Calculated properties

Calculations on cubic GaSb (gallium antimonide) [F4̄3m] ((111)[112̄] shear at a constant hydrostatic pressure of 8 GPa, other stress components relaxed, stress and strain relative to the hydrostatic state) with GGA-PBEsol yield a true shear stress (at 1.4% shear strain) of 0.36 GPa, a true shear stress (at 3.5% shear strain) of 0.86 GPa, a true shear stress (at 7% shear strain) of 1.56 GPa, a true shear stress (at 10.5% shear strain) of 2.05 GPa, a true shear stress (at 14% shear strain) of 2.32 GPa and a true shear stress (at 17.5% shear strain) of 2.34 GPa.

With rev-vdW-DF2, we obtain for the reaction HCOOH* → HCOO* + H* on Ru(0001) precovered with 1.3 COD per nm² (1.59 nm² cell, cod: 1,5-cyclooctadiene) a O-H distance in the transition state (breaking bond) of 1.35 Å, a magnitude of the transition state's imaginary frequency (rigid slab) of 1033 cm-1, a net Bader charge on the adsorbate in the transition state of -0.44 e and a zero-point correction to the forward barrier of -0.18 eV.

Calculations on Al_5 cluster on bare TiSi₂(001) with the C54 (Strukturbericht) structure (lowest-energy structure found, unreacted with the surface) with GGA-PBEsol (remark: the same calculation in r2SCAN+rVV10 missed its lab check; rests on an intact structure that is metastable against reacting with the surface; the thin slab distorts; the surface is metastable, as it has a lower form) yield a binding energy per atom against isolated adatoms (positive if bound) of 0.45 eV and an energy to detach one atom as an isolated adatom of 0.48 eV.

Calculations on an O atom (bonded to 3 In and 1 Ga at 2.09 to 2.23 Å) in amorphous In-Ga-Zn-O (In:Ga:Zn = 5:1:6) (defect-free, melt-quenched sample 6) with r²SCAN (remark: such values missed their lab check; a learned potential made the glass) yield a quadrupole coupling C_Q of ¹⁷O of -2.09 MHz and a field-gradient asymmetry η of 0.21.

With RPBE, we obtain for the nitrogen-aluminum pair (N_Ge–Al_Ge) in Ge (germanium) (at the measured lattice, charge 0, C3v symmetry, local vibrational mode: the 2nd highest of 4, 2-fold degenerate) a harmonic wavenumber (64-site cell, one k-point) of 391 cm-1.

With binary-encounter-Bethe (BEB) theory on G0W0 levels//ωB97X-D3(BJ), we obtain for gaseous aniline (remark: not checked against measurements) an electron-impact ionization rate coefficient (Maxwellian electrons, kT = 2 eV) of 7.6e-16 m³/s, an electron-impact ionization rate coefficient (Maxwellian electrons, kT = 3 eV) of 4.8e-15 m³/s, an electron-impact ionization rate coefficient (Maxwellian electrons, kT = 5 eV) of 2.6e-14 m³/s and an electron-impact ionization rate coefficient (Maxwellian electrons, kT = 10 eV) of 1.2e-13 m³/s.

With r2SCAN+rVV10, we obtain for SiMe3(NMe2) adsorbed on bare rutile GeO2(110) (coverage 0.93 × 10¹⁴ cm⁻², molecular state) (remark: at best metastable, as a reacted form is lower in r2SCAN+rVV10) a shortest bond from adsorbate N to surface Ge of 2.25 Å, a largest change in Si-N bond length on adsorption of 0.146 Å, a largest change in C-N bond length on adsorption of 0.051 Å and a largest change in Si-C bond length on adsorption of -0.018 Å.

Calculations on a free-standing (101) film of 8 cation layers cut from polar orthorhombic (Pca21) ZrO2 (polar axis c, with 1 × (O added as a peroxide) on each face per 37 Å² cell) with HSE06 on r2SCAN+rVV10 geometries (remark: not checked against measurements; includes the effect of the field from its faces' net charge; the bare film is only metastable; it may have no barrier to the lower form; only metastable) yield an energy change from the bare film (per O added as a peroxide, taking up O2, negative if favorable) of 0.077 eV.

With GGA-PBEsol, we obtain for the band of the rock of CH3 bonded to C (the highest in wavenumber of 5 such; one mode per cell) at the reacting site after the step O-HfCl3* + tBuOH → O-HfCl2(OtBu)* + HCl (earlier: HfCl4 binds at O-H and loses Cl as HCl) on hydroxylated α-cristobalite SiO₂(101) (single silanols, 4.9 OH/nm²) (cell area 1.6 nm²) (remark: such values missed their lab check in r2SCAN+rVV10; the product may have lower forms) a harmonic wavenumber of 1145 cm-1.

With PBEsol on HSE06 geometries, we obtain for the nitrogen-nitrogen pair (N_O–N_O) in rutile tin dioxide [P4₂/mnm] (q = +2, S = 1, approximate C1 symmetry) a net spin on all the N atoms of 1.50 electrons, a net spin on all the O atoms of 0.33 electrons and a net spin on all the Sn atoms of 0.17 electrons.

With transition-state theory on rev-vdW-DF2//r2SCAN+rVV10, we obtain for the etch step (*N)(*O)2Si(NH2) + HCl(g) → (*O)2SiCl(NH2) + *NH (HCl breaking the Si-N back bond) on amorphous Si₂N₂O surface bearing 1.7 NH₂ groups, 3.4 OH groups and 3.4 NH groups per square nanometer (site: Si, initial bonds: O 1.63 Å, O 1.64 Å, N 1.71 Å, N 1.72 Å, bond broken: 1.72 Å, cell area: 1.18 nm²) (remark: r2SCAN+rVV10 missed its lab check on barriers; a proton is already shared or passed in the adsorbed state; its edge-sharing tetrahedra may be unusually reactive; one patch of a glass that a learned potential made; one site of one small amorphous model; the surface is metastable, as it has a lower form) a log10 of the rate constant of crossing the barrier in s⁻¹ (from the adsorbed state, 25 °C) of -7.7, a log10 of the rate constant of crossing the barrier in s⁻¹ (from the adsorbed state, 250 °C) of 1.2 and a log10 of the rate constant of crossing the barrier in s⁻¹ (from the adsorbed state, 600 °C) of 6.0.

Calculations on the band of the rock of SiH2 bonded to two Si (one mode per cell) at the reacting site before the step H* + H* → H2(g) (with both atoms from the first of two neighbouring top atoms that aren't dimerised (SiH-H and SiH-H); each site atom also has an outer H) on H/Si(001)-(2×1) (cell area 2.4 nm²) with GGA-PBEsol (remark: not checked against measurements; less sure, as it couples to atoms that were held; rough, from few k-points) yield an infrared intensity (per cell, summed over both in-plane directions) of 18 km/mol.

Calculations on an N vacancy near the interface of SiO₂ on the polar faces of GaN (0.7 Å into the GaN from interface 2, the N face, (000-1), of GaN against SiO2, at a site bonded to 3 Ga + 1 Si, Fermi level at the VBM of GaN, against N2 molecules) with HISS (remark: one site in one model; not checked against measurements) yield a formation energy (charge 0) of 4.82 eV and a formation energy (charge -1) of 8.12 eV.

Calculations on a titanium dopant on a zinc site in cubic zinc sulfide (lowest-energy configuration for each charge state) with HSE (remark: not checked against measurements) yield a transition level above valence band (+2/+1) of 0.66 eV, a pressure coefficient of the transition level's height above the valence band (+2/+1) of -31 meV/GPa and a pressure coefficient of the transition level's depth below the conduction band (+2/+1) of 94 meV/GPa.

Calculations on the aqueous cleavage of the Si-H bond of Si-H on the dimer of a nine-atom cage cut from Si(100) and capped with H (a cluster model of silicon) by water (helped by NH3) (associative pathway, 3 additional explicit waters, etchant concentration 1 mol/L) with r2SCAN-D4/SMD//B3LYP-D4 (remark: this method missed its lab check; the change with temperature is unreliable) yield a log10 of the Eyring rate per bond in s⁻¹ (80 °C, 1 mol/L of etchant) of -2.1.

Calculations on a vacant Ge site near the interface between a SiO₂ layer and the underlying Si₀.₇₅Ge₀.₂₅(001) held at the in-plane lattice constant of Si (4.7 Å into the Si₀.₇₅Ge₀.₂₅ from interface 2, site bonded to 1 Ge + 3 Si, EF at the Si₀.₇₅Ge₀.₂₅ VBM, vs. Ge) with r²SCAN (remark: one site in one model; a nearby site is lower; a lower state of another sort isn't counted; not checked against measurements) yield a formation energy (charge 0) of 3.48 eV.

Calculations on Au impurity at the coincidence interface of (110)-oriented Mo and (0001)-oriented Ru (1.05 nm² of interface per solute atom, supercell with 15:16 surface cells, rotation angle 24.7°, in-plane strains in Ru of 3% and 0.9%) with r²SCAN (remark: this method missed its lab check; an idealized interface, with no sites tried inside the Ru) yield a Rice-Wang change in the work of separation per solute atom (negative if embrittling) (solute on the Mo fracture surface) of -1.01 eV and a change in the work of separation per area (solute on the Mo fracture surface) of -0.15 J/m².

Calculations on rhombohedral Ga₂O₃ (gallium oxide) [R3̄c] (corundum phase, relaxed shear deformation on the (0001) plane in the [21̄1̄0] direction) with GGA-PBEsol (remark: the same calculation in r2SCAN missed its lab check) yield an ideal shear strength (first peak of the true stress) of 9.43 GPa.

Calculations on a cerium dopant on an aluminum site in YAG (YAG) (substitutional site 16a, coordination number 6 with O ligands, mean bond length at the site 1.92 Å) with DD-RSH-CAM (remark: less sure for a partly filled d or f shell; the host's gap may be too wide; not checked against measurements) yield a transition level above valence band (+1/0) of 5.00 eV and a transition level below conduction band (+1/0) of 3.08 eV.

Calculations on Sᵢ diffusion in tetragonal TiAl₃ (titanium trialuminide) [I4/mmm] (fast-diffusion direction, which lies in the (001) plane, H₂S/H₂ atmosphere at 1 bar per gas, dilute-limit model excluding compound formation) with r2SCAN+rVV10 + harmonic transition-state theory on rescaled r2SCAN geometries and vibrations (remark: not checked against measurements; one saddle of the network is mostly a move of host atoms, with an assumed prefactor) yield a log10 of the permeability in atoms/(m s) (100 °C) of -16.7, a log10 of the permeability in atoms/(m s) (400 °C) of -0.6 and a log10 of the permeability in atoms/(m s) (800 °C) of 7.0.

Calculations on an Al atom (bonded to 5 O at 1.81 to 1.92 Å; 2.3 Å from the defect's centre; 4.4 Å into the amorphous Al2O3 from the interface at the Ga face (0001) of GaN) at interstitial H (charge +1; 5.3 Å into the amorphous Al2O3 from the interface at the N face (000-1) of GaN) in a stack of Al₂O₃/GaN(0001) stack with HSE06 ΔSCF (remark: atoms' shifts narrowly missed their lab check; one small model of the interface; the glass has partly ordered; includes a wider rearrangement of the stack; the frozen core made Al's shifts 12% off in test molecules) yield a core-level Al 2p binding-energy shift (relative to the same atom without the defect) of 0.16 eV.

Calculations on the gas-phase dissociative electron attachment e⁻ + YCl2(NEt2) → YCl2⁻ + NEt2 with CCSD(T)//ωB97X-D3(BJ) (remark: not checked against measurements) yield a thermochemical threshold energy at 0 K of 2.28 eV.

With HISS, we obtain for the zinc-cadmium pair (Zn_Ga–Cd_Ga) in GaN (gallium nitride) (total magnetic moment 1 μB for q = -1 and 0 μB for q = -2, metastable configuration at q = -2) (remark: the pair isn't bound at some charges; such values missed their lab check) a relaxation energy (charge -1, from the geometry of charge -2) of 0.51 eV, a Huang Rhys factor (charge -1, from the geometry of charge -2) of 12, an effective phonon energy (charge -1, along the -1/-2 configuration coordinate) of 34 meV, a relaxation energy (charge -2, from the geometry of charge -1) of 0.60 eV, a Huang Rhys factor (charge -2, from the geometry of charge -1) of 13 and an effective phonon energy (charge -2, along the -1/-2 configuration coordinate) of 39 meV.

With HSE, we obtain for a germanium dopant on a hafnium site in hafnon (hafnium silicate) (charge +1, spin 1/2, about C1 symmetry, nucleus: Ge with 6 O at 1.89 to 2.01 Å, part of the defect, 2.91 Å from the atom with the most spin) (remark: the isotropic part lacks core polarization) a principal ⁷³Ge hyperfine value (smallest in size) of -0.50 MHz, a principal ⁷³Ge hyperfine value (middle in size) of -0.60 MHz and a principal ⁷³Ge hyperfine value (largest in size) of -0.67 MHz.

Calculations on K on Ta's site in Ta3N5 [Cmcm] (on the 8f site with 6 N neighbours at a mean 2.09 Å, with the pure elements as reservoirs) with HSE (remark: a lower state may be missing; a hybrid suits this metal reservoir poorly; not checked against measurements) yield a formation energy with Fermi level at valence band top (charge -4) of 14.64 eV.

Calculations on Bᵢ diffusion in cubic V (vanadium) [Im3̄m] (highest saddle point along the three-dimensional migration path, B with 8 V in its first coordination shell) with r²SCAN (remark: run without spin, though r2SCAN would give the crystal moments) yield a Bader charge of B of -1.58 e and a Bader volume of B of 11.5 Å³.

Calculations on Al(CH3)2Cl adsorbed on Al-terminated RuAl(100) precovered with 2.5 Me-amd per nm² (1.61 nm² cell, Me-amd: N,N'-dimethylacetamidinate) with r2SCAN+rVV10//rev-vdW-DF2 (remark: the same calculation in rev-vdW-DF2 missed its lab check on clean surfaces) yield an adsorption energy (negative if bound) of -1.66 eV.

Calculations on the reaction SH* → S* + H* (decomposition of an adsorbed fragment; the group's H moves to a surface As atom that is three or more bonds from its site, and its S atom bonds to a surface Al atom that is two bonds from its site) at two bonded surface atoms (Al-SH and As-H) on otherwise clean AlAs(110) surface (1.36 nm² supercell) with RPBE//r2SCAN+rVV10 (remark: not checked against measurements) yield a reaction energy (to the product, at the best site found) of 0.62 eV.

With transition-state theory on r2SCAN+rVV10, we obtain for the reaction Sr-O + NH3 → Sr-NH2 + H-O of one molecule with one Sr-O bond in amorphous phase of SrTiO₃ (at one 2.5 Å bond picked as typical, with the attacked Sr bonded to 8 O, and the leaving O to 1 Ti and 4 Sr at angles of 87°, 95°, 104° and 105° to the bond) (remark: not checked against measurements; a learned potential made the glass; other bonds change too; the search is unsure in glasses with a metal; the attacked bond doesn't fully break; no tunnelling or back reaction) a log10 of the rate per bond in s⁻¹ (in equilibrium with the gas at 1 bar, 400 °C) of -8.0 and a log10 of the rate per bond in s⁻¹ (in equilibrium with the gas at 1 bar, 900 °C) of -2.4.

With PBEsol on HSE06 geometries, we obtain for interstitial F next to interstitial O in zinc-blende SiGe [F-43m] (an ordered alloy, charge 0, spin 1/2, about Cs symmetry, nucleus: Si with 4 Ge at 2.39 to 2.43 Å and 1 F at 2.70 Å, 6.13 Å from the atom with the most spin, mean of 2 alike) (remark: this charge is never the stable one; sensitive to the k-mesh; the isotropic part lacks core polarization) an isotropic ²⁹Si hyperfine coupling a of -6.28 MHz and an axial ²⁹Si hyperfine coupling b (A∥ = a + 2b) of -2.91 MHz.

With GGA-PBEsol, we obtain for randomly distributed S_Rh substitutional defects in cubic Rh (rhodium) [Fm3̄m] (defect-to-lattice-site ratio 12.0:100) (remark: many defects may have changed form on relaxing; not fully relaxed) a density of 11.4 g/cm³ and a volume change from the perfect crystal with as many sites (uncertain by 0.5 points or more) of 1.9 %.

Calculations on the gas-phase reaction Ru(cymene) + Si(OH)3(Si(OH)3) → Ru(Si(OH)3)2(cymene) (second reactant: a molecular model of an oxygen vacancy, which is an Si-Si bond; surface modeled: silica; cymene: p-cymene) with collision theory for hard spheres 5 Å across (remark: not checked against measurements; no saddle was found, and the real rate may be far lower; needs a change of spin, so may be far slower) yield a log10 of an upper bound on the rate constant in cm³ molecule⁻¹ s⁻¹ (100 °C, triplet path, high-pressure limit) of -9.6, a log10 of an upper bound on the rate constant in cm³ molecule⁻¹ s⁻¹ (200 °C, triplet path, high-pressure limit) of -9.6, a log10 of an upper bound on the rate constant in cm³ molecule⁻¹ s⁻¹ (300 °C, triplet path, high-pressure limit) of -9.6 and a log10 of an upper bound on the rate constant in cm³ molecule⁻¹ s⁻¹ (400 °C, triplet path, high-pressure limit) of -9.5.